In experiments on AgAlTe2 (I-42d), a = 6.309, c = 11.85 Å (chalcopyrite, 298 K). HSE06 gives chalcopyrite AgAlTe2 a lattice constant a of 6.385 Å, a lattice constant c of 12.10 Å, a density of 5.254 g/cm³ and a mean distance to the nearest neighbour of 2.675 Å.
EAM (force field) gives Heusler ZrPd2Al (+3% biaxial strain in the (001) plane, other dimensions held) a lowest optical phonon at the zone centre (negative if imaginary) of 106.8 cm⁻¹.
HSE06 predicts that B2 CoGa [Pm-3m] (+6.75% shear strain between [001] and [110]) (remark: without LO-TO splitting) has a top optical phonon of 287 cm-1.
r2SCAN gives KTaO3 [Pm-3m] (-1.2% uniaxial strain along [001]) (remark: doubtful: two programs disagree under PBEsol) a lowest optical phonon at the zone centre (negative if imaginary) of -76.79 cm⁻¹.
HSE06+D3(BJ) predicts that 1T-TaS2 has a theoretical band gap of 0.0 eV.
HSE06 predicts that ScZrRhCu [F-43m] (at 12 GPa) has a theoretical band gap of 0.0 eV.
LDA predicts that YAgS2 [P3m1] has a theoretical smallest direct gap of 1.971 eV.
MS1 predicts that AlGe2Sb [I-42d] (+1.6% biaxial strain in the (001) plane, other dimensions held) has an energy relative to the unstrained cell of 5.519 meV/atom and a mean in-plane stress, positive in tension of 2.068 GPa.
r2SCAN gives Cd3Zn4Se7 [R3] an energy of formation of -0.8 eV/atom.
r2SCAN predicts that chalcopyrite CuBSe2 (remark: without LO-TO splitting) has a top optical phonon of 579 cm-1.
PBEsol gives TiNbCAs [P-6m2] an elastic constant C33 of 353.7 GPa, an elastic constant C44 of 186.8 GPa, a Poisson's ratio (Hill average) of 0.240, a longitudinal speed of sound in a polycrystal of 7.330 km/s, a transverse speed of sound in a polycrystal of 4.284 km/s and an elastic Debye temperature of 595.1 K.
WC predicts that InGaB2N4 [Amm2] (+1.2% uniaxial strain along [010]) has a theoretical smallest direct gap of 1.815 eV.